First-principles data

LaRh2Si2N(100) surface (No. 139), 6.0 Å film by WC (remark: doubtful: it includes the strain energy of another functional's geometry) → surface energy 2.0 J/m2
Ba2Au3Zn4Al (No. 115), neutral vacancy on the Al sublattice, 40-atom cell, from the pure elements by DFT-PBEsol → defect formation energy 1.0 eV
MgGa2Te4(101) surface (No. 121), 5.4 Å film by DFT-HSE06 → ionization energy 6.0 eV
Tl2ReCl2Br4 (C2/m), (110) surface, 11.5 Å film by r2SCAN+rVV10 (remark: not the ground state) → ionization energy 6.1 eV
Ru4Co, slab cut parallel to the (0001) plane, about 11 Å thick ({111} on the underlying cubic axes) by DFT-r2SCAN → work function 4.9 eV
Rb2LaOsO6 (No. 225), Sc incorporated on the La sublattice, 1 in 4 by r2SCAN+SOC → density of states within about 0.4 eV of the Fermi level 0.416 states/eV per atom
Ru2IrCuAl2 (P4/mmm), (110) surface, 8.4 Å film by DFT (LDA) (remark: doubtful: it includes the strain energy of another functional's geometry) → surface energy 2.4 J/m2
Cu2Ni2Zn4SiGe (No. 10) by HSEsol → theoretical band gap 0.0 eV